First-principles data

formula	space group	system	functional	atomic volume [Å³ per atom]
MnNi$_2$	#12	uniaxial [010] strain of +2.25%	r²SCAN	11.5
MgCdGe$_2$As$_4$	#5	I$\bar{4}$ ordered phase	r²SCAN	24.9
Sc$_4$RhCo$_3$	#123	-	r²SCAN	15.4
HfTaNbWSi2	Cm	-	GGA-PBEsol	16.0
LaCoGe2	Cmcm	-	r²SCAN	19.2
BaHgAsF	#129	-	DFT-LDA	21.8
KAlSe$_2$	#122	P = 2 GPa	r²SCAN	26.7
Ti4NbGa3	I4/mmm	-	LAK	16.7